Computed values

Compound & Symmetry & Case & Method & Remark & Result \\
\hline
[RuF2(OH)3(H2O)]²⁻ dianion in the aqueous phase & - & octahedral, doublet & B3LYP-D4/C-PCM with no outer waters & - & O-H bond length of the most positive H 0.972 Å; zero-point energy 173.6 kJ/mol; coordination number of Ru 6 \\
V (vanadium) & Im-3m & O_i diffusion, at the highest saddle for diffusion in three dimensions, O next to 4 V & r²SCAN & run without spin, though r2SCAN would give the crystal moments & vibrational energy ħω of O in the fixed host (lower of two modes across the path) 67 meV; vibrational energy ħω of O in the fixed host (higher of two modes across the path) 67 meV \\
the gas-phase dissociative electron attachment e⁻ + AlMe2Br → AlMe2 + Br⁻ & - & - & ωB97M-V//ωB97X-D3(BJ) & not checked against measurements & thermochemical threshold energy at 0 K 1.36 eV \\
amorphous Si3N4 with 4.3 NH2 and 4.3 NH per 100 Å² of surface & - & reaction [C2H4S2]H* + MoCl5 → [C2H4S2]MoCl4* + HCl at a full inhibitor layer of 1,2-ethanedithiol (bound by ethanedithiol + NH2* → C2H5S2* + NH3; 3.4 per nm²), less one molecule per cell,, 1.16 nm² cell, gas at 10 Pa & transition-state theory on r2SCAN+rVV10 & not checked against measurements; its edge-sharing tetrahedra may be unusually reactive; one patch of a glass that a learned potential made; the reference layer relaxed to a lower form; the slab has a lower form; with estimated vibrations & Arrhenius activation energy of the reaction from the adsorbed state (400 °C) 0.74 eV; log10 of the prefactor of the reaction from the adsorbed state in s⁻¹ (400 °C) 13.2; log10 of the rate constant of the reaction from the adsorbed state in s⁻¹ (400 °C) 7.6; log10 of the reverse rate constant in s⁻¹ (400 °C) 10.2; log10 of the reaction probability per collision (400 °C) -0.6 \\